Computed values

[PBEsol] Ag2Cu4Al (R3m): D(E) averaged from about 0.4 eV below to about 0.4 eV above EF = 0.301 states/eV per atom
[r2SCAN] Mg4BaGeSi2 (P4/mmm), Mg_Si^{0}, 32-atom simulation cell: D(E) averaged from about 0.4 eV below to about 0.4 eV above EF = 0.179 states/eV per atom
[rMS-RPBEl] 1T-titanium diselenide (P-3m1), Lu_Ti, 11.1% Lu doping: D(E) averaged from about 0.4 eV below to about 0.4 eV above EF = 0.202 states/eV per atom
[HLE17] A15 trichromium silicide, Sb_Si, substitution level 1/8: D(E) averaged from about 0.4 eV below to about 0.4 eV above EF = 0.823 states/eV per atom
[PBEsol] Pd20Te7 (R-3), Se substituting for Te (12-fold site), 1 in 14: D(E) averaged from about 0.4 eV below to about 0.4 eV above EF = 0.443 states/eV per atom
[r2SCAN] ordered InP0.5Sb0.5 (P-3m1): D(E) averaged from about 0.4 eV below to about 0.4 eV above EF = 0.387 states/eV per atom
[r²SCAN+rVV10] GaPdNb6 (Pm-3), In_Ga, substitution level 1/4: D(E) averaged from about 0.4 eV below to about 0.4 eV above EF = 1.133 states/eV per atom
[PBEsol] AgCr4MnSe8 (I-4m2), Br substituting for Se (next to 3 Cr and 1 Mn), 1 in 16: D(E) averaged from about 0.4 eV below to about 0.4 eV above EF = 0.225 states/eV per atom, degree of spin polarisation around EF = 89.17 %, total magnetization of the cell = 33 Bohr magnetons, highest spin magnetic moment among all atomic sites = 4.131 Bohr magnetons